compound; symmetry; system; experiment; method; remark; result
Co3Cu; I4/mmm; -; -; DFT-PBEsol; -; "N(E) within ~0.2 eV of EF 1.300 states/eV per atom; Fermi velocity averaged over the Fermi surface 2.454 10⁵ m/s; spin polarisation of the electronic states near the Fermi level -74.53 %; largest on-site spin moment 1.774 μ_B"
Fe₄Co₂PtNi; Amm2, no. 38; ε_[100] = -3.6%, uniaxial; -; DFT-PBE; -; "N(E) within ~0.2 eV of EF 0.756 states/eV per atom; spin polarisation of the electronic states near the Fermi level -59.46 %; largest on-site spin moment 2.719 μ_B"
alpha′-Ag3In; Pm-3m; at 20 GPa; -; SCAN; doubtful; N(E) within ~0.2 eV of EF 0.243 states/eV per atom
HfTe2; P-3m1; -; -; LDA+SOC; -; "N(E) within ~0.2 eV of EF 0.319 states/eV per atom; Fermi velocity averaged over the Fermi surface 5.084 10⁵ m/s"
A15 Mo₃Si; Pm3̄n, no. 223; -3% isotropic strain within the (110) plane; -; DFT-PBEsol; doubtful; N(E) within ~0.2 eV of EF 0.397 states/eV per atom
hexagonal NiSe; P6₃/mmc, no. 194; (112̄0) in-plane biaxial strain of +2%, no out-of-plane cell relaxation; -; DFT-PBE; -; N(E) within ~0.2 eV of EF 0.626 states/eV per atom
TaGeSi; Fdd2, no. 43; ε_[100] = +0.5%, uniaxial; -; DFT-PBEsol; -; "N(E) within ~0.2 eV of EF 0.346 states/eV per atom; elastic strain energy 0.390 meV atom⁻¹; σ_uniaxial (tensile > 0) 1.605 GPa"
L12 YAl₃; -; -; -; optB88-vdW; -; "N(E) within ~0.2 eV of EF 0.332 states/eV per atom; Fermi velocity averaged over the Fermi surface 7.465 10⁵ m/s; Voigt–Reuss–Hill shear modulus 55.35 GPa; Hill-averaged Young's modulus 132.0 GPa; elastic stiffness coefficient c11 146.3 GPa; elastic stiffness coefficient c12 34.15 GPa"
IrSi₂; Fm3̄m, no. 225; under uniaxial strain of +2.4% in the [001] direction, other dimensions fixed; -; WC; -; "N(E) within ~0.2 eV of EF 0.356 states/eV per atom; Fermi velocity averaged over the Fermi surface 7.784 10⁵ m/s"
WHfO₄; Cmmm, no. 65; under 8 GPa; -; LDA+U; -; N(E) within ~0.2 eV of EF 0.682 states/eV per atom
alpha-Ta₂C; P3̄m1, no. 164; (0001) in-plane biaxial strain of -1.5%, no out-of-plane cell relaxation; -; DFT (LDA); doubtful: the k-mesh, or the interpolation on it, may be too coarse; "N(E) within ~0.2 eV of EF 0.228 states/eV per atom; Fermi velocity averaged over the Fermi surface 3.951 10⁵ m/s"
Re₂FeB₂; P4/mbm, no. 127; -; -; DFT (LDA); -; N(E) within ~0.2 eV of EF 0.752 states/eV per atom
NiAs-type NiTe; P6₃/mmc, no. 194; -; -; DFT-PBE; doubtful; "N(E) within ~0.2 eV of EF 0.653 states/eV per atom; Fermi velocity averaged over the Fermi surface 4.383 10⁵ m/s"
FeInAsS; P4/nmm, no. 129; -; -; DFT-PBE; -; "N(E) within ~0.2 eV of EF 0.675 states/eV per atom; spin polarisation of the electronic states near the Fermi level -62.03 %; largest on-site spin moment 2.877 μ_B"
ordered Ge₀.₇₅Sn₀.₂₅; P2₁/m, no. 11; +0.8% isotropic strain within the (001) plane; -; DFT (r2SCAN); -; "N(E) within ~0.2 eV of EF 0.083 states/eV per atom; elastic strain energy 1.056 meV atom⁻¹; ⟨σ∥⟩ (tension positive) 1.030 GPa"
PtNiGe₂; Pmc2₁, no. 26; -; -; DFT-PBE; -; N(E) within ~0.2 eV of EF 0.305 states/eV per atom
WTiSi₂; Pmc2₁, no. 26; -; -; DFT (r2SCAN); -; N(E) within ~0.2 eV of EF 0.647 states/eV per atom
FeNiB2; Pmn21; +2.4% biaxial strain in the (001) plane; -; DFT-PBE; doubtful; N(E) within ~0.2 eV of EF 0.403 states/eV per atom
L10 FeNi; P4/mmm, no. 123; -; Fe0.5Ni0.5 (alloy, Fm-3m): ordered moment 2.54 μB (single crystal, for Fe, 300 K, disordered, neutron scattering); DFT-PBEsol; -; "N(E) within ~0.2 eV of EF 0.621 states/eV per atom; Fermi velocity averaged over the Fermi surface 4.495 10⁵ m/s; spin polarisation of the electronic states near the Fermi level -35.21 %; largest on-site spin moment 2.564 μ_B"
EuPd2Ge2; P4/nmm; +1.5% biaxial strain in the (110) plane, other dimensions held; -; DFT-PBE; doubtful; "N(E) within ~0.2 eV of EF 1.112 states/eV per atom; spin polarisation of the electronic states near the Fermi level 55.28 %"
NbN; P63mc; -; -; DFT (r2SCAN); -; "N(E) within ~0.2 eV of EF 0.256 states/eV per atom; Fermi velocity averaged over the Fermi surface 3.190 10⁵ m/s"
Ta₂WZrSi₄; Pmm2, no. 25; -; -; DFT (r2SCAN); -; N(E) within ~0.2 eV of EF 0.370 states/eV per atom
WZrS₄; P6̄m2, no. 187; -; -; PBE+D3(BJ); doubtful; N(E) within ~0.2 eV of EF 0.185 states/eV per atom
Ti₆GaBSb; P6̄, no. 174; under 16 GPa; -; DFT (r2SCAN); -; N(E) within ~0.2 eV of EF 0.535 states/eV per atom
MnNi₂; P3̄m1, no. 164; -; -; DFT-PBE; -; "N(E) within ~0.2 eV of EF 1.778 states/eV per atom; Fermi velocity averaged over the Fermi surface 2.477 10⁵ m/s; Voigt–Reuss–Hill shear modulus 105.3 GPa; Hill-averaged Young's modulus 276.4 GPa; elastic stiffness coefficient c11 418.5 GPa; elastic stiffness coefficient c12 197.7 GPa"
TaTi₃Si₄; Pmmm, no. 47; +4.5% isotropic strain within the (001) plane; -; DFT (r2SCAN); -; "N(E) within ~0.2 eV of EF 0.547 states/eV per atom; elastic strain energy 25.76 meV atom⁻¹; ⟨σ∥⟩ (tension positive) 6.225 GPa"
Ag5CuSb2; Pmm2; -; -; PW91; -; N(E) within ~0.2 eV of EF 0.259 states/eV per atom
Ca2Y2CAs2; P-6m2; -; -; DFT-PBEsol; doubtful; N(E) within ~0.2 eV of EF 0.109 states/eV per atom
delta-TiN; -; -; -; DFT-PBE; -; "N(E) within ~0.2 eV of EF 0.406 states/eV per atom; Fermi velocity averaged over the Fermi surface 7.277 10⁵ m/s"
Mo₂Nb₂CN₃; P3m1, no. 156; keeping the Mo₂Ru₂CN₃ lattice; -; DFT-PBE; -; N(E) within ~0.2 eV of EF 0.330 states/eV per atom
Heusler MnPd₂Ge; -; (001) in-plane biaxial strain of +3%, no out-of-plane cell relaxation; -; WC; -; "N(E) within ~0.2 eV of EF 0.548 states/eV per atom; Fermi velocity averaged over the Fermi surface 5.374 10⁵ m/s; spin polarisation of the electronic states near the Fermi level -1.76 %; largest on-site spin moment 3.888 μ_B"
NaHMn₂O₅; Cm, no. 8; -; -; SCAN; not the ground state; "N(E) within ~0.2 eV of EF 0.226 states/eV per atom; spin polarisation of the electronic states near the Fermi level 48.53 %; largest on-site spin moment 2.922 μ_B"